DFT results

Task: estimate the HSE06 result for TaON [Pca21] (wavelength: 193).
Answer: real part of the complex refractive index at 193 nm from HSE06 bands 2.24 and Δn at 193 nm (HSE06 bands) 0.190